Simulation summary

Calculations on the first saddle point on the reaction path for Al–As bond rupture by HF in water-solvated Al(OH)2(H2O)-AsH2 (cluster model for AlAs) (3 further explicit waters, etchant at 1 mol/L, a path on which the metal first binds the new group; at this point: Al-F forms and 2 H transfers) with B3LYP-D4/C-PCM yield a Al-As distance (bond to the leaving group) of 2.465 Å, a magnitude of the imaginary frequency of 121 cm-1, a Al-F distance (forming bond) of 2.373 Å and an angle between the forming bond and the bond to the leaving group of 84 degrees. Calculations on an interstitial As atom (As_i) in cubic BP (charge +1, defect conc. 1E20 cm-3, w/o free-carrier scattering) with PBEsol (partly with r2SCAN force constants) + T-matrix and Boltzmann transport (remark: the same calculation in r2SCAN missed its lab check on dopants that give free carriers; from a small supercell, whose images affect the defect strongly) yield a lattice thermal conductivity at 300 K (with only the defect's force-constant change, as if it had no mass) of 158 W/(m K). With r2SCAN, we obtain for a Ga atom (with a share of the trapped electrons; neighbours O at 1.84, 1.91 and 1.94 Å; nearest metal Ga at 2.47 Å; 2.56 Å from the defect) at interstitial H (charge -1; as a hydroxyl; nearest metals Zn at 2.4 Å, Zn at 2.5 Å, Ga at 2.6 Å, Zn at 2.7 Å and Ga at 3.2 Å) in Ga-Zn-O in the amorphous phase (Ga:Zn at. ratio 1:2) (remark: such values missed their lab check; a learned potential made the glass; the structure isn't a minimum in HSE06; metals trap two of the electrons, and in HSE06 such forms are almost never as stable as charge +1; includes a lasting rearrangement of the glass) a quadrupole coupling C_Q of ⁷¹Ga of -21.7 MHz and a field-gradient asymmetry η of 0.87. With r2SCAN ΔSCF on r2SCAN+rVV10 geometries, we obtain for a surface Ir atom (bonded to 9 Ir, and to C of the adsorbate; 1.1 Å below the adsorbate-free surface's top heavy atom) beside intact adsorbed (1,3-cyclohexadiene)(methylcyclopentadienyl)iridium on Ir(111)-(2×2) with 0.25 ML of O in fcc sites (at a coverage of 0.98/nm²) (remark: its lab check passed, but had no case like this; partly dissociated, with a bond stretched by over 18%; a bond of the surface opens) a core-level Ir 4f7/2 binding-energy shift (relative to the substrate's own line) of -0.42 eV and a final-state (screening) part of the Ir 4f7/2 shift (relative to the substrate's own line) of 0.10 eV. Calculations on the (01-12) surface plane of TaN in No. 187 (WC-type structure, 16.3 Å slab, cut between atomic planes 0.42 Å apart, with N outermost on one side and Ta on the other, reconstructed in a cell of 2.94 × 11.69 Å) with r2SCAN (remark: r2SCAN probably overstates the clean faces' magnetism) yield a work function (on the side cut with N outermost) of 3.9 eV and a work function (on the side cut with Ta outermost) of 4.2 eV. With rev-vdW-DF2, we obtain for the band of the bend of SiH bonded to Ge and two Si (2 modes per cell) beside the reacting site before the step PH3(g) → PH2* + H* (at two bonded surface atoms (bare Ge and bare Ge)) on H/Si(110) (H-capped everywhere but the reacting site) (computational cell 1.3 nm² in area) (remark: not checked against measurements) an infrared intensity (per cell, field normal to the surface) of 2.0 km/mol. Calculations on a free-standing (111) slab, 2.2 nm thick, of Ni in No. 225 (11-atomic-layer film with current flowing along [1-21] at 300 K) with PBEsol (remark: not checked against measurements) yield a ballistic conductance per width of 44.0 G₀/nm, a ballistic conductance per cross-sectional area of 1.55 ×10¹⁵ S/m², a ratio to the bulk's ballistic conductance per area of 0.818, a ratio to the bulk's conductivity (at the same constant relaxation time) of 0.802 and a share of the ballistic conductance in the majority spin channel of 31 %. With RPBE//rev-vdW-DF2, we obtain for CH3CHC adsorbed on Al/Cu-terminated θ-CuAl2(101) (remark: the same calculation in rev-vdW-DF2 missed its lab check) a formation energy (against CH4(g) and H2(g)) of 4.03 eV. Calculations on polar orthorhombic (Pca21) ZrO2 with Ge on 3.12% of the cation sites and Ti on 3.12% of the cation sites (stress-free, one quasi-random Zr30GeTiO64 cell, uniform polarization reversal with the polar and spacer layers swapping roles) with r2SCAN+rVV10 (remark: this method missed its lab check; real films switch at far lower fields) yield an intrinsic coercive field from the path's steepest slope (forward) of 6.8 MV/cm and an intrinsic coercive field from the path's steepest slope (backward) of 7.5 MV/cm. Calculations on a Ga atom (bonded to 4 O; 3.98 Å from the defect) at an O vacancy (charge 0; the missing O was bonded to 1 In and 2 Ga; nearest metals Ga at 1.5 Å, In at 1.9 Å, Ga at 2.4 Å, Ga at 3.3 Å and Ga at 3.7 Å) in amorphous indium gallium zinc oxide with an atomic ratio of In:Ga:Zn = 2:3:1 with LAK on r2SCAN geometries (remark: such values missed their lab check; a learned potential made the glass) yield a quadrupole coupling C_Q of ⁷¹Ga of 27.1 MHz. With PBEsol ΔSCF on r2SCAN+rVV10 geometries, we obtain for a surface N atom (bonded to 4 Si; 1.9 Å below the adsorbate-free surface's top heavy atom) beside intact adsorbed Hf(NMe2)4 on bare β-Si3N4(10-10) (coverage 0.76 per nm²) (remark: its lab check passed, but had no case like this; at best metastable, as a reacted form is lower; a bond of the surface opens) a core-level N 1s binding energy (from the vacuum level of the adsorbate-free surface, calibrated to one measured line) of 404.21 eV and a core-level N 1s binding-energy shift (relative to the substrate's own line) of 0.55 eV. Calculations on a free-standing 1.13 nm thick (111) film of Pt in Fm-3m (5 atomic layers, with 7.5 N atoms/nm² adsorbed in an ordered layer on the top face, 300 K, current along [1-21]) with PBEsol (remark: not checked against measurements; the adsorbed layer is unstable against desorbing as molecules) yield a ballistic conductance per width (Fermi level shifted by -0.2 eV) of 19.3 G₀/nm, a ballistic conductance per width (Fermi level shifted by -0.1 eV) of 19.8 G₀/nm, a ballistic conductance per width (Fermi level shifted by +0.1 eV) of 16.4 G₀/nm and a ballistic conductance per width (Fermi level shifted by +0.2 eV) of 14.6 G₀/nm.